Simulation summary

Calculations on a pseudomorphic Ni film on Co(0001) with r²SCAN+rVV10 (remark: this method missed its lab check on wetting) yield a film growth energy per atom for ML 1 with unstrained bulk metal as the reference (negative sign = wetting) of -0.14 eV, a formation energy per atom of monolayer 2 relative to the unstrained bulk metal of 0.07 eV, a formation energy per atom of monolayer 3 relative to the unstrained bulk metal of -0.03 eV, a change in surface energy on adding the first monolayer, relative to the bulk metal of -0.42 J/m2, an energy released per atom on forming the first monolayer from free gas-phase atoms (positive if exothermic) of 4.99 eV and an energy of the substrate-capped first monolayer relative to the uncapped overlayer, per film atom of 0.21 eV.
Calculations on pseudomorphic Rh on monolayer h-BN with r²SCAN+rVV10 (remark: this method missed its lab check on wetting) yield a film growth energy per atom for ML 1 with unstrained bulk metal as the reference (negative sign = wetting) of 1.81 eV, a formation energy per atom of monolayer 2 relative to the unstrained bulk metal of 0.19 eV, a formation energy per atom of monolayer 3 relative to the unstrained bulk metal of 0.43 eV, a change in surface energy on adding the first monolayer, relative to the bulk metal of 5.37 J/m2 and an energy released per atom on forming the first monolayer from free gas-phase atoms (positive if exothermic) of 3.97 eV.
Calculations on a pseudomorphic Mo film on Ti(0001) with r²SCAN+rVV10 (remark: this method missed its lab check on wetting; the slab's magnetism may be an artefact) yield a film growth energy per atom for ML 1 with unstrained bulk metal as the reference (negative sign = wetting) of 0.60 eV, a formation energy per atom of monolayer 2 relative to the unstrained bulk metal of 0.19 eV, a formation energy per atom of monolayer 3 relative to the unstrained bulk metal of 0.39 eV, a change in surface energy on adding the first monolayer, relative to the bulk metal of 1.30 J/m2, an energy released per atom on forming the first monolayer from free gas-phase atoms (positive if exothermic) of 5.39 eV and an energy of the substrate-capped first monolayer relative to the uncapped overlayer, per film atom of -0.59 eV.
With r²SCAN+rVV10, we obtain for W grown pseudomorphically on the clean (100) surface of cubic TaN (remark: this method missed its lab check on wetting; depends on the slab's thickness, as the crystal is unstable; a soft, vacancy-free slab, unlike the real crystal; the slab's layers can slide, which moves energies by 0.2 eV) a film growth energy per atom for ML 1 with unstrained bulk metal as the reference (negative sign = wetting) of 1.83 eV, a change in surface energy on adding the first monolayer, relative to the bulk metal of 3.04 J/m2 and an energy released per atom on forming the first monolayer from free gas-phase atoms (positive if exothermic) of 6.52 eV.
With r²SCAN+rVV10, we obtain for pseudomorphic Mo on Nb(100) (remark: this method missed its lab check on wetting) a film growth energy per atom for ML 1 with unstrained bulk metal as the reference (negative sign = wetting) of 0.42 eV, a formation energy per atom of monolayer 2 relative to the unstrained bulk metal of 0.13 eV, a formation energy per atom of monolayer 3 relative to the unstrained bulk metal of 0.18 eV, a change in surface energy on adding the first monolayer, relative to the bulk metal of 0.63 J/m2, an energy released per atom on forming the first monolayer from free gas-phase atoms (positive if exothermic) of 5.56 eV and an energy of the substrate-capped first monolayer relative to the uncapped overlayer, per film atom of -0.58 eV.
Calculations on a pseudomorphic Ag film on Ta(100) with DFT (PBEsol) (remark: the same calculation in r2SCAN+rVV10 missed its lab check on wetting) yield a film growth energy per atom for ML 1 with unstrained bulk metal as the reference (negative sign = wetting) of -0.50 eV, a formation energy per atom of monolayer 2 relative to the unstrained bulk metal of -0.17 eV, a formation energy per atom of monolayer 3 relative to the unstrained bulk metal of 0.07 eV, a change in surface energy on adding the first monolayer, relative to the bulk metal of -0.74 J/m2, an energy released per atom on forming the first monolayer from free gas-phase atoms (positive if exothermic) of 3.58 eV and an energy of the substrate-capped first monolayer relative to the uncapped overlayer, per film atom of 2.23 eV.
With RPBE, we obtain for a pseudomorphic Ta film on Ti(0001) (remark: the same calculation in r2SCAN+rVV10 missed its lab check on wetting; the slab's magnetism may be an artefact) a film growth energy per atom for ML 1 with unstrained bulk metal as the reference (negative sign = wetting) of 0.36 eV, a formation energy per atom of monolayer 2 relative to the unstrained bulk metal of 0.06 eV, a formation energy per atom of monolayer 3 relative to the unstrained bulk metal of 0.10 eV, a change in surface energy on adding the first monolayer, relative to the bulk metal of 0.76 J/m2, an energy released per atom on forming the first monolayer from free gas-phase atoms (positive if exothermic) of 7.11 eV and an energy of the substrate-capped first monolayer relative to the uncapped overlayer, per film atom of -0.18 eV.
Calculations on a pseudomorphic Ti film on Au(110) with rev-vdW-DF2 (remark: the same calculation in r2SCAN+rVV10 missed its lab check on wetting) yield a film growth energy per atom for ML 1 with unstrained bulk metal as the reference (negative sign = wetting) of -0.02 eV, a formation energy per atom of monolayer 2 relative to the unstrained bulk metal of 0.33 eV, a formation energy per atom of monolayer 3 relative to the unstrained bulk metal of -0.46 eV, a change in surface energy on adding the first monolayer, relative to the bulk metal of -0.03 J/m2, an energy released per atom on forming the first monolayer from free gas-phase atoms (positive if exothermic) of 5.41 eV and an energy of the substrate-capped first monolayer relative to the uncapped overlayer, per film atom of -0.81 eV.